The complex formed by an interstitial C atom and a substitutional Pt atom (Cᵢ–Pt_Si) in Si (charge +1, spin 1/2, about Cs symmetry, nucleus: Si with 1 C at 1.81 Å and 3 Si at 2.34 to 2.39 Å, 1.81 Å from the atom with the most spin) was studied in PBEsol on HSE06 geometries (remark: the isotropic part lacks core polarization), where its isotropic hyperfine constant a(²⁹Si) equals 16.7 MHz and its ²⁹Si dipolar hyperfine coupling T (A∥ = a_iso + 2T) equals 0.90 MHz.
A Ga atom occupying a Si lattice site (Ga_Si) in beta-Si₃N₄ (P6₃/m, #176) (charge 0, spin 1/2, about Cs symmetry, nucleus: Si with 4 N at 1.69 to 1.75 Å, 4.45 Å from the atom with the most spin, mean of 2 alike) was studied in r2SCAN on HSE06 geometries (remark: the isotropic part lacks core polarization), where its isotropic hyperfine constant a(²⁹Si) equals 1.53 MHz and its ²⁹Si dipolar hyperfine coupling T (A∥ = a_iso + 2T) equals -0.12 MHz.
Within HSE06 hybrid DFT, the complex formed by an interstitial H atom and a Si-site vacancy (Hᵢ–V_Si) in alpha-quartz SiO₂ (charge +1, spin 1, about C1 symmetry, nucleus: Si with 4 O at 1.61 to 1.62 Å, 3.29 Å from the atom with the most spin) (remark: the isotropic part lacks core polarization) is found to have an isotropic hyperfine constant a(²⁹Si) of 0.04 MHz and a ²⁹Si dipolar hyperfine coupling T (A∥ = a_iso + 2T) of -0.31 MHz.
Within HSE06 hybrid DFT, the complex formed by an interstitial F atom and a B atom occupying a C lattice site (Fᵢ–B_C) in 4H-SiC (4H polytype, charge +1, spin 1/2, on the quasi-cubic site of C, about Cs symmetry, nucleus: Si with 1 F at 1.68 Å and 3 C at 1.82 to 1.84 Å, 2.96 Å from the atom with the most spin) (remark: the isotropic part lacks core polarization) is found to have an isotropic hyperfine constant a(²⁹Si) of -5.80 MHz and a ²⁹Si dipolar hyperfine coupling T (A∥ = a_iso + 2T) of -1.44 MHz.